ordered NbAs0.25P0.75 (space group Cc, #9), 38% unlike-species pairs, Cc ordering by DFT-LDA (remark: doubtful: it includes the strain energy of another functional's geometry) -> energy relative to the C2 order -5.921 meV/atom
ordered Ta0.5Nb0.5P (space group P1, #1) by GGA-PBE -> energy relative to the C2 order -0.246 meV/atom
Mg3Zn5O8 (space group Amm2) by MACE-MPA-0 (machine-learned potential) -> energy relative to the C2 order 3.179 meV/atom
ordered AgInSe0.5Te1.5 (space group Pm, #6), 50% unlike-species pairs, Pm ordering by r²SCAN+rVV10 (remark: doubtful: it includes the strain energy of another functional's geometry) -> energy relative to the C2 order 65.02 meV/atom
Ga2Al2NP3 (space group Fmm2, #42) by HSE06+D3(BJ) (remark: doubtful: it includes the strain energy of another functional's geometry) -> energy relative to the C2 order -0.141 meV/atom
Sc3InGa2N6 (space group C2/m), C2/m order with 53% unlike pairs by LAK (remark: doubtful: it includes the strain energy of another functional's geometry) -> energy relative to the C2 order -0.909 meV/atom